Calculated properties

amorphous mixed oxide of indium, gallium and zinc in the atomic proportions 1:2:1, Ga atom (bonded to 6 O; to 5 O without the defect; 3.67 Å from the defect) at an O vacancy holding one H (charge -1; as H on metal; the missing O was bonded to 3 Ga; nearest metals Ga at 1.4 Å, Zn at 2.0 Å, Ga at 2.3 Å, Zn at 3.0 Å and Ga at 3.2 Å) by DFT (r2SCAN) (remark: such values missed their lab check; a learned potential made the glass; metals trap two of the electrons, and in HSE06 such forms are almost never as stable as charge +1) -> C_Q(⁷¹Ga) 16.1 MHz, quadrupolar asymmetry 0.46
amorphous In-Ga-Zn oxide (In:Ga:Zn = 1:3:6), Ga atom (bonded to 4 O; 3.57 Å from the defect) at an O vacancy holding one H (charge +1; as H on metal; the missing O was bonded to 1 In, 1 Ga and 2 Zn; nearest metals Ga at 1.9 Å, Zn at 2.0 Å, Zn at 2.4 Å, In at 2.8 Å and Zn at 3.6 Å) by LAK on r²SCAN geometries (remark: such values missed their lab check; a learned potential made the glass) -> C_Q(⁷¹Ga) 22.8 MHz
amorphous GaZnO_x (Ga/Zn = 1/2), Ga atom (bonded to 5 O; 3.50 Å from the defect) at interstitial H (charge -1; as H on metal; nearest metals Ga at 1.6 Å, Zn at 1.8 Å, Zn at 2.8 Å, Ga at 2.9 Å and Ga at 2.9 Å) by HSE06 on r²SCAN geometries (remark: such values missed their lab check; a learned potential made the glass; usually not the lowest form at this charge; the sign means little, as η is near 1) -> C_Q(⁷¹Ga) -21.3 MHz
amorphous In-Ga-Zn oxide (In:Ga:Zn = 1:3:2), Ga atom (bonded to 4 O at 1.80 to 1.86 Å) (the higher in coupling of 2 such), defect-free, quenched sample 4 by LAK on r²SCAN geometries (remark: such values missed their lab check; a learned potential made the glass) -> C_Q(⁷¹Ga) 19.8 MHz
amorphous InGaO_x (In/Ga = 1/1), Ga atom (bonded to 6 O; 3.29 Å from the defect) at an O vacancy holding one H (charge +1; as H on metal; the missing O was bonded to 1 In and 2 Ga; nearest metals Ga at 1.8 Å, In at 2.0 Å, Ga at 2.7 Å, Ga at 3.0 Å and In at 3.2 Å) by LAK on r²SCAN geometries (remark: such values missed their lab check; a learned potential made the glass) -> C_Q(⁷¹Ga) -12.8 MHz
amorphous mixed oxide of indium, gallium and zinc in the atomic proportions 2:1:1, Ga atom (bonded to 4 O; 3.04 Å from the defect) at an O vacancy (charge +2; the missing O was bonded to 1 In, 2 Ga and 1 Zn; nearest metals Ga at 2.1 Å, Ga at 2.2 Å, In at 2.7 Å, Ga at 3.0 Å and Zn at 3.1 Å) by HSE06 on r²SCAN geometries (remark: such values missed their lab check; a learned potential made the glass; includes a lasting rearrangement of the glass) -> C_Q(⁷¹Ga) 23.0 MHz
amorphous GaZnO_x (Ga/Zn = 2/1), Ga atom (neighbours O at 1.82, 1.88 and 1.94 Å; H at 1.58 Å; nearest metal Zn at 2.88 Å; 1.58 Å from the defect) at interstitial H (charge -1; as H on metal; nearest metals Ga at 1.6 Å, Ga at 1.9 Å, Ga at 2.6 Å, Zn at 2.7 Å and Zn at 3.2 Å) by DFT (r2SCAN) (remark: such values missed their lab check; a learned potential made the glass; usually not the lowest form at this charge; the sign means little, as η is near 1) -> C_Q(⁷¹Ga) 26.9 MHz, quadrupolar asymmetry 0.92
amorphous In-Ga-Zn oxide (In:Ga:Zn = 2:3:1), Ga atom (bonded to 4 O; to 5 O without the defect; 2.44 Å from the defect) at an O vacancy (charge +2; the missing O was bonded to 2 Ga and 1 Zn; nearest metals Zn at 1.6 Å, Ga at 2.4 Å, Ga at 2.7 Å, Zn at 3.5 Å and Ga at 3.5 Å) by DFT (r2SCAN) (remark: such values missed their lab check; a learned potential made the glass) -> C_Q(⁷¹Ga) 22.4 MHz, quadrupolar asymmetry 0.71
amorphous InGaZnO4 quenched at 3 K/ps, Ga atom (bonded to 4 O at 1.82 to 1.86 Å), defect-free, quenched sample 3 by LAK on r²SCAN geometries (remark: such values missed their lab check; a learned potential made the glass) -> C_Q(⁷¹Ga) 11.7 MHz
amorphous Ga2O3, Ga atom (bonded to 5 O at 1.84 to 2.11 Å), defect-free, quenched sample 3 by LAK on r²SCAN geometries (remark: such values missed their lab check; a learned potential made the glass) -> C_Q(⁷¹Ga) -13.4 MHz
amorphous mixed oxide of indium, gallium and zinc in the atomic proportions 1:4:1, Ga atom (bonded to 4 O at 1.82 to 1.90 Å) (the 3rd highest in coupling of 3 such), defect-free, quenched sample 1 by r²SCAN with semicore states (remark: such values missed their lab check; a learned potential made the glass) -> C_Q(⁷¹Ga) -18.8 MHz
amorphous In-Ga oxide (In:Ga = 1:2), Ga atom (bonded to 5 O; 3.83 Å from the defect) at an O vacancy holding one H (charge -1; as H on metal; the missing O was bonded to 4 In; nearest metals In at 2.0 Å, In at 2.1 Å, In at 2.2 Å, In at 2.8 Å and Ga at 3.3 Å) by LAK on r²SCAN geometries (remark: such values missed their lab check; a learned potential made the glass; metals trap two of the electrons, and in HSE06 such forms are almost never as stable as charge +1; the sign means little, as η is near 1) -> C_Q(⁷¹Ga) -8.8 MHz
amorphous InGaO_x (In/Ga = 3/1), Ga atom (bonded to 5 O; 3.25 Å from the defect) at interstitial H (charge -1; as a hydroxyl; nearest metals In at 2.6 Å, In at 2.7 Å, In at 2.8 Å, In at 2.9 Å and In at 3.1 Å) by HSE06 on r²SCAN geometries (remark: such values missed their lab check; a learned potential made the glass; it may ionize in a larger cell; metals trap two of the electrons, and in HSE06 such forms are almost never as stable as charge +1) -> C_Q(⁷¹Ga) 6.9 MHz
amorphous In-Ga oxide (In:Ga = 2:1), Ga atom (bonded to 4 O; 3.10 Å from the defect) at an O vacancy (charge 0; the missing O was bonded to 2 In and 1 Ga; nearest metals In at 1.7 Å, In at 1.7 Å, Ga at 2.6 Å, Ga at 3.1 Å and Ga at 3.3 Å) by HSE06 on r²SCAN geometries (remark: such values missed their lab check; a learned potential made the glass; it may ionize in a larger cell) -> C_Q(⁷¹Ga) 18.7 MHz
amorphous GaZnO_x (Ga/Zn = 1/5), Ga atom (bonded to 5 O; to 4 O without the defect; 3.64 Å from the defect) at an O vacancy holding one H (charge -1; as H on metal; the missing O was bonded to 2 Ga and 1 Zn; nearest metals Ga at 1.7 Å, Zn at 1.8 Å, Ga at 2.5 Å, Zn at 3.1 Å and Zn at 3.3 Å) by DFT (r2SCAN) (remark: such values missed their lab check; a learned potential made the glass; metals trap two of the electrons, and in HSE06 such forms are almost never as stable as charge +1) -> C_Q(⁷¹Ga) -26.5 MHz, quadrupolar asymmetry 0.27
amorphous In-Ga-Zn oxide (In:Ga:Zn = 3:1:1), Ga atom (bonded to 4 O; 3.96 Å from the defect) at interstitial H (charge -1; as H on metal; nearest metals Zn at 1.7 Å, In at 1.9 Å, Zn at 2.5 Å, Ga at 3.0 Å and In at 3.1 Å) by DFT (r2SCAN) (remark: such values missed their lab check; a learned potential made the glass; usually not the lowest form at this charge) -> C_Q(⁷¹Ga) 15.3 MHz, quadrupolar asymmetry 0.86
amorphous GaZnO_x (Ga/Zn = 5/1), Ga atom (bonded to 4 O; 3.26 Å from the defect) at interstitial H (charge -1; as a hydroxyl; nearest metals Ga at 2.6 Å, Zn at 2.7 Å, Ga at 3.1 Å, Ga at 3.2 Å and Ga at 3.3 Å) by DFT (r2SCAN) (remark: such values missed their lab check; a learned potential made the glass; metals trap two of the electrons, and in HSE06 such forms are almost never as stable as charge +1; includes a lasting rearrangement of the glass) -> C_Q(⁷¹Ga) 14.5 MHz, quadrupolar asymmetry 0.47
amorphous mixed oxide of indium, gallium and zinc in the atomic proportions 2:2:1, Ga atom (bonded to 4 O; 2.69 Å from the defect) at interstitial H (charge -1; as H on metal; nearest metals In at 1.8 Å, Ga at 2.7 Å, In at 2.9 Å, Ga at 3.3 Å and Ga at 3.7 Å) by DFT (r2SCAN) (remark: such values missed their lab check; a learned potential made the glass; usually not the lowest form at this charge; includes a lasting rearrangement of the glass) -> C_Q(⁷¹Ga) 16.1 MHz, quadrupolar asymmetry 0.34
amorphous GaZnO_x (Ga/Zn = 1/1), Ga atom (bonded to 4 O; 1.76 Å from the defect) at an O vacancy (charge +2; the missing O was bonded to 2 Ga and 2 Zn; nearest metals Ga at 1.8 Å, Ga at 2.4 Å, Zn at 2.5 Å, Zn at 2.8 Å and Zn at 2.8 Å) by LAK on r²SCAN geometries (remark: such values missed their lab check; a learned potential made the glass; includes a lasting rearrangement of the glass) -> C_Q(⁷¹Ga) -15.7 MHz
amorphous In-Ga-Zn oxide (In:Ga:Zn = 3:1:2), Ga atom (bonded to 4 O at 1.81 to 1.93 Å), defect-free, quenched sample 3 by r²SCAN with semicore states (remark: such values missed their lab check; a learned potential made the glass; the sign means little, as η is near 1) -> C_Q(⁷¹Ga) -15.8 MHz